Simulation summary

* monoclinic HfO2 (P21/c), vacancy of O, charge -1, spin 1/2, on the O site with 4 Hf at a mean 2.20 Å, about C1 symmetry, nucleus: Hf with 6 O at 2.02 to 2.29 Å, 3.27 Å from the atom with the most spin: HSE06 (remark: hardly checked against measurements for such a metal; the orbital term is left out, and may be large; the isotropic part lacks core polarization) ¹⁷⁷Hf A-tensor eigenvalue of smallest magnitude 2.64 MHz, hafnium-177 hyperfine interaction tensor eigenvalue with the middle absolute value -5.17 MHz, ¹⁷⁷Hf HFC principal value A_ii (greatest in magnitude) -10.4 MHz
* W(100) (A2, bcc) with a thin melt-quenched TiN cap, layer of 44 atoms per nm², mean of 2 samples, 161 Å² surface cell: r2SCAN (remark: not checked against measurements; a learned potential made the layer; the bare face reconstructs in this cell; so thin a layer can crystallize, which makes the result depend on the cell; a lower electronic state was found but not used) share of surface-reflected electrons that conserve k∥ 0.41, R_inter (fraction of electrons reflected into another band) 0.37
* single carbon atom substituted into the ruthenium lattice 2.1 Å beneath the (0001) face, C relaxes off the site: rev-vdW-DF2 (remark: this method missed its lab check on pure metals) ΔE_f(C_Ru) vs. CH4(g) − 2 H2(g) and solid Ru 4.10 eV, energy of segregation from the corresponding site 4.2 Å deep to this site (negative if favorable) -0.42 eV
* wurtzite BeO (P63mc), Mg on Be's site, neutral, 1e20 defects/cm³: r²SCAN + T-matrix and Boltzmann transport (remark: this method missed its lab check) in-plane (⊥ c) lattice thermal conductivity at 300 K 198 W m⁻¹ K⁻¹, phonon thermal conductivity parallel to the c-axis at T = 300 K 203 W m⁻¹ K⁻¹
* ZnO(0001) (wurtzite, hydroxylated, 5.6 bridging OH/nm²), In atom (in C2H6In; bonded to 2 C, and to 2 O of the surface) of reacted InMe3 (split into C2H6In (on O) and CH3 (on Zn)), coverage 0.92 per nm²: r²SCAN ΔSCF on r²SCAN+rVV10 geometries (remark: its lab check passed, but had no case like this; the slab has an unscreened polarization field; the slab's own field lowers the top's lines by roughly 0.2 eV against the substrate's; its calibration, in a metal, may not carry over; other products may be lower) In 3d5/2 binding energy (referenced to the vacuum level of the adsorbate-free surface, calibrated to one measured line) 447.49 eV
* a-SiO_x with x = 1.75 (simulation cell: Si40O70), reaction Si-Si + HF → Si-F + H-Si of one molecule with one Si-Si bond, at one 2.35 Å bond picked for a low product, with the attacked Si bonded to 3 O and 1 Si, and the leaving Si to 3 O and 1 Si at angles of 106°, 111° and 113° to the bond: r²SCAN+rVV10 (remark: the glass is a bond-switching model; other bonds change too) zero-point correction to E_TS, with the free gas and the empty glass as reference -0.03 eV
* Ir (iridium) (Fm-3m), self-supporting film (orientation (100), thickness 1.35 nm), 7 atomic layers, 300 K, current along [001]: r2SCAN (remark: not checked against measurements) width-normalized ballistic conductance at ΔE_F = -0.2 eV 31.0 G₀/nm, width-normalized ballistic conductance at ΔE_F = -0.1 eV 31.0 G₀/nm, width-normalized ballistic conductance at ΔE_F = +0.1 eV 30.8 G₀/nm, width-normalized ballistic conductance at ΔE_F = +0.2 eV 31.7 G₀/nm
* diamond cubic Si (Fd-3m), C on Si's site next to interstitial Cr, in its lowest form at each charge: HSE06 (remark: the pair may not be bound) CTL (+1/0) referenced to the valence band edge, cell volume changed hydrostatically by -1.5% 0.675 eV, CTL (+1/0) referenced to the valence band edge, cell volume changed hydrostatically by +1.5% 0.547 eV, ε(+1/0) − E_VBM at -2% (001) biaxial strain, lowest-energy orientation 0.665 eV, ε(+1/0) − E_VBM at +2% (001) biaxial strain, lowest-energy orientation 0.342 eV, CTL (+1/0) from the valence band edge at -1% strain, [110] uniaxial loading, most favourable orientation 0.517 eV, CTL (+1/0) from the valence band edge at +1% strain, [110] uniaxial loading, most favourable orientation 0.472 eV